Relaxed structures from a DFT study of Cd on In's site next to P on In's site in InP (F-43m)

They can include metastable forms, forms that only their symmetry keeps from distorting, and reference structures, such as a clean host or a free molecule. Many lattices were held, and may come from another functional. Learned potentials proposed many of the starting structures, and made any amorphous part.

A supercell with the defect (1 Cd, 30 In and 33 P atoms, charge +1), relaxed in r2SCAN:
64
Lattice="0 0 11.8134 0 11.8135 0 -11.8135 0 0" pbc="T T T"
In -0.021 0.062 0.019
In -2.903 2.929 0.022
In -3.018 8.887 0.015
In -5.887 11.757 0.019
P -10.32 1.475 1.473
P -7.348 4.401 1.489
P -1.482 4.444 1.481
P -10.368 7.412 1.487
P -4.428 7.369 1.481
P -7.402 10.34 1.48
P -1.624 10.498 1.626
P -4.253 1.297 1.653
In -0.024 2.926 2.896
In -5.861 8.911 2.904
P -2.945 11.788 2.946
In -8.852 0.023 2.966
In -5.911 2.914 3.03
In -8.855 5.914 2.963
In -2.957 5.911 2.961
In -0.018 8.885 3.009
P -4.249 10.532 4.246
P -1.644 1.3 4.262
P -7.399 1.464 4.435
P -10.372 4.401 4.42
P -4.428 4.436 4.428
P -7.343 7.428 4.419
P -1.474 7.371 4.434
P -10.312 10.331 4.433
Cd -5.893 0.049 5.89
In -8.858 2.949 5.883
In -3.034 2.913 5.907
In -5.913 5.92 5.908
In 0.001 5.895 5.91
In -8.841 8.86 5.941
In -2.911 8.913 5.858
In -0.018 11.755 5.885
P -1.488 4.398 7.347
P -4.422 7.432 7.345
P -10.362 1.468 7.351
P -4.435 1.466 7.403
P -7.38 4.423 7.381
P -10.341 7.371 7.387
P -7.361 10.346 7.357
P -1.477 10.337 7.404
In -2.963 0.026 8.848
In -11.809 2.96 8.842
In -2.954 5.917 8.845
In -5.945 8.869 8.839
In -8.852 11.785 8.846
In -5.885 2.952 8.857
In -8.856 5.901 8.855
In -11.807 8.854 8.87
P -1.472 1.479 10.325
P -10.336 4.428 10.337
P -7.384 7.377 10.342
P -4.431 10.339 10.313
P -7.35 1.468 10.36
P -4.418 4.411 10.372
P -1.489 7.414 10.37
P -10.373 10.347 10.375
In -8.845 2.959 11.805
In -5.917 5.901 11.812
In 0.001 5.915 11.805
In -8.871 8.857 11.805

A supercell with the defect (1 Cd, 30 In and 33 P atoms, charge +1), relaxed in HSE06:
64
Lattice="0 0 11.8134 0 11.8135 0 -11.8135 0 0" pbc="T T T"
In -0.021 0.062 0.019
In -2.901 2.929 0.022
In -5.917 5.899 -0.001
In -3.02 8.886 0.014
In -5.887 11.755 0.019
P -10.322 1.476 1.472
P -7.35 4.402 1.489
P -1.481 4.444 1.481
P -10.368 7.413 1.488
P -4.428 7.369 1.479
P -7.403 10.341 1.48
P -1.626 10.497 1.627
P -4.254 1.298 1.653
In -0.024 2.927 2.894
In -5.861 8.91 2.901
P -2.94 11.789 2.943
In -8.853 0.025 2.965
In -5.912 2.917 3.031
In -8.856 5.913 2.964
In -2.955 5.911 2.96
In -0.017 8.885 3.013
P -4.243 10.527 4.242
P -1.646 1.3 4.26
P -7.401 1.467 4.433
P -10.373 4.401 4.419
P -4.428 4.437 4.428
P -7.344 7.429 4.418
P -1.473 7.371 4.434
P -10.312 10.332 4.433
Cd -5.891 0.048 5.889
In -8.859 2.948 5.883
In -3.036 2.915 5.908
In -11.812 5.893 5.912
In -5.913 5.921 5.908
In -8.84 8.86 5.941
In -2.907 8.91 5.86
In -0.019 11.753 5.885
P -10.364 1.467 7.35
P -1.489 4.398 7.348
P -4.421 7.432 7.345
P -4.433 1.47 7.405
P -7.38 4.423 7.38
P -10.342 7.371 7.387
P -7.363 10.344 7.36
P -1.478 10.338 7.404
In -2.962 0.028 8.849
In -11.808 2.959 8.841
In -2.955 5.917 8.847
In -5.944 8.868 8.839
In -8.853 11.785 8.847
In -5.885 2.952 8.859
In -8.856 5.9 8.855
In -11.807 8.854 8.871
P -1.472 1.48 10.327
P -10.336 4.428 10.336
P -7.385 7.376 10.342
P -4.431 10.34 10.313
P -7.35 1.467 10.36
P -4.417 4.411 10.373
P -1.489 7.414 10.37
P -10.374 10.347 10.375
In -8.844 2.958 11.804
In -11.811 5.916 11.806
In -8.872 8.856 11.806

A supercell with the defect (1 Cd, 30 In and 33 P atoms, charge +1), relaxed in PBEsol:
64
Lattice="0 0 11.8134 0 11.8135 0 -11.8135 0 0" pbc="T T T"
In -0.024 0.062 0.021
In -2.905 2.928 0.023
In -3.02 8.891 0.018
In -5.887 11.757 0.019
P -10.317 1.474 1.474
P -7.352 4.403 1.49
P -1.482 4.444 1.481
P -10.369 7.412 1.486
P -4.428 7.367 1.481
P -7.404 10.34 1.48
P -1.622 10.492 1.623
P -4.26 1.301 1.651
In -0.027 2.923 2.897
In -5.86 8.911 2.903
P -2.947 11.787 2.946
In -8.852 0.024 2.968
In -5.911 2.915 3.03
In -8.859 5.915 2.966
In -2.954 5.911 2.962
In -0.019 8.886 3.011
P -1.643 1.303 4.266
P -4.26 10.53 4.256
P -7.39 1.457 4.441
P -10.37 4.397 4.422
P -4.429 4.438 4.428
P -7.344 7.428 4.42
P -1.471 7.368 4.437
P -10.309 10.331 4.435
Cd -5.883 0.05 5.884
In -8.854 2.944 5.883
In -3.034 2.913 5.906
In -11.808 5.891 5.914
In -5.914 5.919 5.908
In -8.839 8.861 5.943
In -2.911 8.911 5.858
In -0.021 11.755 5.883
P -10.362 1.468 7.349
P -1.489 4.398 7.349
P -4.425 7.433 7.345
P -7.351 10.357 7.346
P -4.44 1.462 7.397
P -7.379 4.421 7.382
P -10.339 7.372 7.389
P -1.478 10.336 7.405
In -2.963 0.028 8.847
In -11.808 2.96 8.842
In -2.954 5.919 8.845
In -5.947 8.873 8.836
In -8.852 11.783 8.843
In -5.883 2.952 8.858
In -8.854 5.9 8.856
In -11.807 8.853 8.872
P -1.473 1.48 10.324
P -10.336 4.428 10.337
P -7.384 7.379 10.34
P -4.432 10.341 10.31
P -7.352 1.468 10.356
P -4.418 4.413 10.372
P -1.49 7.415 10.371
P -10.372 10.349 10.374
In -8.844 2.959 11.804
In -5.919 5.901 11.812
In 0 5.915 11.805
In -8.873 8.857 11.804

A supercell with the defect (1 Cd, 30 In and 33 P atoms, charge +1), relaxed in RPBE:
64
Lattice="0 0 11.8134 0 11.8135 0 -11.8135 0 0" pbc="T T T"
In -0.024 0.059 0.022
In -2.907 2.925 0.025
In -5.917 5.901 -0.001
In -3.017 8.891 0.019
In -5.884 11.762 0.021
P -10.32 1.475 1.474
P -7.35 4.401 1.491
P -1.482 4.444 1.482
P -10.368 7.412 1.487
P -4.428 7.369 1.482
P -7.403 10.341 1.48
P -1.624 10.496 1.627
P -4.253 1.298 1.654
In -0.029 2.923 2.9
In -5.859 8.915 2.906
P -2.944 11.788 2.946
In -8.853 0.025 2.966
In -5.908 2.913 3.024
In -8.857 5.914 2.965
In -2.955 5.912 2.962
In -0.019 8.888 3.007
P -4.251 10.534 4.249
P -1.645 1.3 4.263
P -7.394 1.461 4.437
P -10.373 4.399 4.418
P -4.428 4.437 4.427
P -7.342 7.429 4.418
P -1.474 7.373 4.436
P -10.309 10.331 4.433
Cd -5.888 0.043 5.886
In -8.857 2.949 5.881
In -3.032 2.911 5.904
In -5.914 5.919 5.909
In 0 5.894 5.911
In -8.841 8.857 5.942
In -2.915 8.916 5.858
In -0.021 11.758 5.881
P -10.362 1.468 7.348
P -1.49 4.397 7.347
P -4.422 7.433 7.345
P -4.437 1.463 7.401
P -7.379 4.42 7.382
P -10.341 7.369 7.388
P -7.357 10.35 7.352
P -1.477 10.338 7.406
In -2.962 0.028 8.848
In -11.808 2.96 8.841
In -2.954 5.917 8.845
In -5.946 8.87 8.839
In -8.853 11.785 8.845
In -5.883 2.952 8.859
In -8.854 5.9 8.855
In -11.807 8.852 8.871
P -1.472 1.479 10.325
P -10.336 4.428 10.337
P -7.383 7.377 10.342
P -4.431 10.341 10.312
P -7.351 1.466 10.359
P -4.415 4.411 10.374
P -1.491 7.415 10.372
P -10.373 10.349 10.374
In -8.844 2.959 11.804
In 0 5.915 11.805
In -8.872 8.857 11.804
